Crystal & Case & Method & Remark & Result \\
\hline
a 5-atom Sn cluster on bare TiC(100) & lowest flat-lying form & r2SCAN+rVV10 & - & shortest Sn-Sn distance within the cluster 2.97 Å; shortest distance to a surface C atom 2.22 Å; net Bader charge on the cluster 1.04 e; net Hirshfeld spin moment on the cluster 0.0 μB; adhesion energy against the free cluster frozen in this shape (positive if bound) 10.07 eV \\
Sn_2 adsorbed on the (2×1) O/Mo(110) surface with 0.50 ML O in triply coordinated sites & most stable isomer lying flat on the surface & r2SCAN+rVV10 & - & shortest Sn-Sn distance within the cluster 3.09 Å; shortest distance to a surface O atom 2.31 Å; net Bader charge on the cluster 0.86 e; net Hirshfeld spin moment on the cluster 0.0 μB; adhesion energy against the free cluster frozen in this shape (positive if bound) 4.92 eV \\
2-atom tin cluster supported on the bare (10-10) surface of wurtzite ZnO & most stable isomer lying flat on the surface & r2SCAN+rVV10 & - & shortest Sn-Sn distance within the cluster 2.85 Å; shortest distance to a surface O atom 2.20 Å; net Bader charge on the cluster 0.73 e; net Hirshfeld spin moment on the cluster 0.0 μB; adhesion energy against the free cluster frozen in this shape (positive if bound) 3.33 eV \\
a 4-atom Sn cluster on bare RuO2(110) & lowest heaped or upright form & DFT-PBEsol & the slab's magnetism may be an artefact; the heaped form may be barely stable, or a saddle & shortest Sn-Sn distance within the cluster 2.85 Å; shortest distance to a surface O atom 2.09 Å; net Bader charge on the cluster 2.51 e; net Hirshfeld spin moment on the cluster 0.0 μB; adhesion energy against the free cluster frozen in this shape (positive if bound) 5.88 eV \\